DFT results

At the r²SCAN level, a Ga atom (bonded to 3 O and 1 H; to 4 O without the defect; 1.84 Å from the defect) at an O vacancy holding one H (charge -1; as H on metal; the missing O was bonded to 2 Ga and 1 Zn; nearest metals Ga at 1.8 Å, Ga at 1.9 Å, Zn at 2.4 Å, Zn at 3.1 Å and Zn at 3.3 Å) in InGaZnO₄ (amorphous, low density, 5.24 g/cm³) (remark: such values missed their lab check; a learned potential made the glass; metals trap two of the electrons, and in HSE06 such forms are almost never as stable as charge +1) shows a nuclear quadrupole coupling constant C_Q of ⁷¹Ga of 38.0 MHz and a quadrupole asymmetry parameter η of 0.49.